| Crystal | Symmetry | System | Functional | Result |
|---|---|---|---|---|
| TaMoIr₂ | P4/mmm | substitutional Pt on the Ir site, site fraction 1/16 | r2SCAN | lattice constant a 3.962 Å; lattice constant c 3.896 Å; mean distance from the doped site to its 12 nearest neighbours 2.799 Å; change in volume per atom 0.150 % |
| Sn₃Ge₂C₃ | R3m | - | r2SCAN | formation energy 0.7 eV per atom |